{"compound": "a free-standing (110) film of 6 cation layers cut from tetragonal (P42/nmc) HfO2", "system": "indexed on a 3.6 × 3.6 × 5.2 Å cell, with 1 × (O replaced by NH) on each face per 26 Å² cell", "method": "PBEsol on r2SCAN+rVV10 geometries", "remark": "not checked against measurements", "energy of the crystal that it was cut from relative to the bulk monoclinic (P21/c) phase [meV per cation]": 134.8}
{"compound": "Pca2_1 ZrO2 (101) slab in vacuum (8 cation layers)", "system": "polar axis [001], H2O-covered surfaces (1 H2O/37 Å² each)", "method": "LDA on r2SCAN+rVV10 geometries", "remark": "not checked against measurements", "energy of the crystal that it was cut from relative to the bulk monoclinic (P21/c) phase [meV per cation]": 40.1}
{"compound": "unsupported 4-cation-layer Hf0.5Zr0.5O2 (110) slab cleaved from the tetragonal P42/nmc phase", "system": "Miller indices referred to a 3.6 × 3.6 × 5.2 Å cell, alternating Hf and Zr planes, 2 O each replaced by 2 F per surface per 26 Å² cell", "method": "r2SCAN+rVV10", "remark": "not checked against measurements", "energy of the crystal that it was cut from relative to the bulk monoclinic (P21/c) phase [meV per cation]": 94.9}